DFT results

crystal	symmetry	case	functional	remark	result
fragmentation of a C6 chain adsorbed on Si-terminated NbSi2(10-12) into 2 surface-bound CCC species	-	chain-C6: a chain of bare carbon atoms	optB88-vdW//rev-vdW-DF2	not checked against measurements; the surface itself rearranges	reaction energy (each species adsorbed separately) -0.49 eV
copper dialuminide	No. 140	vacancy-assisted titanium migration, Al-substitutional, in a pair with V_Al, rich limits at Δμi = 0 or zero vacancy formation energy, whichever is reached first, without other compounds	r²SCAN	this method missed its lab check; diffusion in real samples may be far faster	activation energy of diffusion with equilibrium vacancies (Cu-rich) 1.74 eV; activation energy of diffusion with equilibrium vacancies (Al-rich) 1.98 eV
rutile TiO2	-	(100) film at -3% biaxial strain, space group Pnnm, the ideal rutile cell's axes, single domain at 0 K and fixed strain	LDA	the same calculation in r2SCAN+rVV10 missed its lab check; undoped rutile TiO2 comes out much too soft	mean static permittivity 135; static permittivity normal to the film 165; static permittivity along a 165; static permittivity along b 90.2; static permittivity along c 151
the reaction Ta(NH2)Cl* → Ta(NH2)* + Cl* on N-terminated ε-TaN(10-11)	-	-	rev-vdW-DF2	this method puts whole depositions too far uphill	reaction energy (each species adsorbed separately) 0.23 eV
gaseous HCO⁻	-	singlet, anion of: formyl radical	ωB97X-D3(BJ)	-	Hirshfeld charge on the C atom -0.44 e; Hirshfeld charge on the O atom -0.42 e; Hirshfeld charge on the H atom -0.14 e
gas-phase dissociative electron attachment e⁻ + GeH3(SMe) → GeH3⁻ + SMe	-	-	CCSD(T)//ωB97X-D3(BJ)	not checked against measurements	thermochemical threshold energy at 0 K 1.54 eV
the reaction SiCl2I* → SiClI* + Cl* on Si-terminated TiSi(210) (axes b < c < a)	-	-	harmonic transition-state theory on r2SCAN+rVV10//rev-vdW-DF2	the same calculation in rev-vdW-DF2 missed its lab check on barriers	log10 of the forward rate constant in s⁻¹ (200 °C) 10.8; log10 of the forward rate constant in s⁻¹ (300 °C) 11.2; log10 of the forward rate constant in s⁻¹ (400 °C) 11.4; log10 of the backward rate constant in s⁻¹ (300 °C, per site at unit coverages) 9.9
gaseous PH2(CF3)⁻	-	doublet, anion of: (trifluoromethyl)phosphine	ωB97X-D3(BJ)	the ion is at best metastable	zero-point energy 0.740 eV; lowest harmonic wavenumber 61 cm-1; highest harmonic wavenumber 2414 cm-1
hydroxylated m-ZrO2(-111) with 4.5 bridging OH/nm²	-	reaction O-H* + MoO2Cl2 → O-MoO2Cl* + HCl at a full inhibitor layer of ethanol (bound by EtOH + OH* → C2H5O* + H2O; 4.5 per nm²), less one molecule per cell,, cell footprint 1.33 nm²	ωB97M-V//r2SCAN+rVV10	not checked against measurements; a higher saddle may lie on the way; an unconfirmed saddle	transition-state energy (relative to the separated reactants) -2.00 eV; activation barrier (from the adsorbed state) 0.36 eV; shift of the transition-state energy by the inhibitor (inhibited less uninhibited surface, each at its best site) 0.15 eV
ruthenium aluminide	No. 221	bound O–vacancy pair, with the vacancy on the Ru site,, O adjacent to 2 Al and 3 Ru, including the cost of creating the vacancy, H2O as O source with H2 as by-product, elemental reservoir for the removed Ru	r²SCAN	not checked against measurements	solution energy (without zero-point energy) 2.33 eV; solution energy (with zero-point energy) 2.12 eV
gas-phase reaction Si(CH3)3(NHSi(CH3)3) + Si(OH)3(Si(OH)3) → Si(CH3)3(Si(OH)3) + Si(CH3)3(NHSi(OH)3)	-	second reactant: a molecular model of an oxygen vacancy, which is an Si-Si bond; surface modeled: silica	ωB97M-V//ωB97X-D3(BJ)	-	Eckart tunneling factor at the highest transition state (100 °C) 1; Eckart tunneling factor at the highest transition state (200 °C) 1; Eckart tunneling factor at the highest transition state (300 °C) 1; Eckart tunneling factor at the highest transition state (400 °C) 1
YCuAl	No. 189	relaxed using the r2SCAN functional	LAK	-	ballistic conductance per area (across the (0001) plane) 0.528 ×10¹⁵ S/m²; ballistic conductance per area (across the (10-10) plane) 0.443 ×10¹⁵ S/m²; ballistic conductance per area (across the (11-20) plane) 0.445 ×10¹⁵ S/m²; ballistic conductance per area (across the (10-11) plane) 0.560 ×10¹⁵ S/m²
ruthenium	No. 225	(111) ESF	RPBE on r2SCAN geometries	not checked against measurements	fault energy -378 mJ/m²
wurtzite ZnO	P63mc	Cu on Zn's site next to a vacancy of Zn, charge -1, spin 1, about Cs symmetry, nucleus: O with 1 Cu at 1.93 Å and 3 Zn at 1.96 to 2.00 Å, 1.93 Å from the atom with the most spin	DD-PBE0 on HSE06 geometries	-	isotropic ¹⁷O hyperfine coupling a -6.40 MHz; axial ¹⁷O hyperfine coupling b (A∥ = a + 2b) 3.93 MHz; quadrupole coupling eQVzz/h of ¹⁷O 0.79 MHz; net spin on the atom (in its Voronoi cell) 0.086 electrons
the gas-phase dissociation In(NH3)⁻ (in loosely held pieces) → In⁻ + NH3	-	-	ωB97M-V//ωB97X-D3(BJ)	not checked against measurements; an atom's spin-orbit lowering may be too small	dissociation energy at 0 K 0.13 eV
gas-phase reaction MoOF4 + SiH3N(CH3)2 → MoO(N(CH3)2)F3 + SiH3F	-	-	r2SCAN-D4//ωB97X-D3(BJ) (ωB97X-V for some structures)	not checked against measurements	activation enthalpy at 298 K (from separated reactants, singlet path) -21.2 kJ/mol
amorphous InGaZnO_x (In/Ga/Zn molar ratio 2/1/1)	-	O atom (bonded to 4 In; 2.69 Å from the defect) at an O vacancy holding one H (charge -1; as H on metal; the missing O was bonded to 1 In, 1 Ga and 1 Zn; nearest metals Zn at 1.9 Å, In at 2.2 Å, Ga at 2.4 Å, Ga at 3.0 Å and Ga at 3.4 Å)	LAK on r2SCAN geometries	such values missed their lab check; a learned potential made the glass; metals trap two of the electrons, and in HSE06 such forms are almost never as stable as charge +1; includes a lasting rearrangement of the glass	quadrupole coupling C_Q of ¹⁷O 2.02 MHz
hydroxylated α-Al2O3 (0001) facet with bridge-bonded OH at a surface concentration of 15.3/nm²	-	Al atom (in C3H8AlO2; bonded to 2 O, and to 3 O of the surface) of the adsorbed product of the step O-AlMe(OiPr)* + H2O → O-Al(OH)(OiPr)* + CH4 (earlier: AlMe2(OiPr) monomer binds at O-H and loses Me as CH4), 0.73 nm⁻² coverage	HSE06 ΔSCF on r2SCAN+rVV10 geometries	its lab check passed, but had no case like this; its calibration, in a metal, may not carry over; the product may have lower forms	core-level Al 2p3/2 binding energy (from the vacuum level of the adsorbate-free surface, calibrated to one measured line) 77.68 eV
L12 Al3Lu(111) with a flat, clean surface	-	primitive surface cell	r²SCAN	-	relaxation of the top interlayer spacing (negative if it contracts) 2.4 %
a-Si3N4 surface at coverages of 4.3 nm⁻² for NH2 and 4.3 nm⁻² for NH	-	etch step (*N)2SiF2 + HF(g) + H2O(g) → (*N)SiF3 + *NH + H2O(g) (HF breaking the Si-N back bond, with H2O as the proton's relay; once the site has reacted with 1 HF), reacting Si: initial d(Si-F) = 1.59, 1.61 Å, d(Si-N) = 1.73, 1.75 Å, 1.73 Å bond broken, 1.16 nm² supercell	rev-vdW-DF2//r2SCAN+rVV10	not checked against measurements; its edge-sharing tetrahedra may be unusually reactive; one patch of a glass that a learned potential made; one site of one small amorphous model; the surface is metastable, as it has a lower form	reaction energy (from the separated reactants to the separated products) -0.05 eV; reaction energy (from the separated reactants to the adsorbed products, before desorption) -0.58 eV
gallium arsenide	-	Ga_{As}, charge -1, spin 1/2, about C3v symmetry, nucleus: Ga with 4 As at 2.46 Å, 6.23 Å from the atom with the most spin, mean of 3 alike	HSE	the isotropic part lacks core polarization	isotropic ⁶⁹Ga hyperfine coupling a 37.8 MHz; axial ⁶⁹Ga hyperfine coupling b (A∥ = a + 2b) 5.90 MHz
TiO2:Mg (rutile, 1 Mg_Ti + 1 V_O in 8 f.u.)	-	most stable candidate in the search, +2% biaxially strained (110) layer with P1 symmetry	GGA-PBEsol	not checked against measurements; for one orientation of the dopants	lowest zone-center optical phonon (23-atom cell, no LO-TO splitting) 57 cm-1; highest zone-center optical phonon (23-atom cell, no LO-TO splitting) 831 cm-1
otherwise bare Ge(111) (2×2) adatom surface	-	reaction H* + H* → H2(g) (recombinative desorption) at an adatom and the nearest rest atom (Ge-H and Ge-H), cell cross-section 1.66 nm² parallel to the surface	RPBE//r2SCAN+rVV10	not checked against measurements; other bonds change too	reaction energy (to the separated products) 0.15 eV; reaction energy (to the adsorbed products, before desorption) 0.16 eV; desorption energy of the gaseous product -0.02 eV
the gas-phase ligand exchange HfF4 + Al(CH3)3 → Hf(CH3)F3 + Al(CH3)2F	-	-	collision-limit rate theory on ωB97M-V//ωB97X-D3(BJ)	not checked against measurements; no saddle was found, and the real rate may be far lower; the pair may be trapped as a complex	log10 of an upper bound on the rate constant in cm³ molecule⁻¹ s⁻¹ (100 °C, high-pressure limit) -10.0; log10 of an upper bound on the rate constant in cm³ molecule⁻¹ s⁻¹ (200 °C, high-pressure limit) -9.8; log10 of an upper bound on the rate constant in cm³ molecule⁻¹ s⁻¹ (300 °C, high-pressure limit) -9.6; log10 of an upper bound on the rate constant in cm³ molecule⁻¹ s⁻¹ (400 °C, high-pressure limit) -9.6